{"formula": "NiCoFe2", "sg": "P-6m2", "xc": "GGA-PBEsol", "electronic density of states near the Fermi level (within about 0.4 eV) [states/eV per atom]": 1.551, "spin polarization around the Fermi energy [%]": 3.15, "highest spin moment of any atom [μB]": 2.001}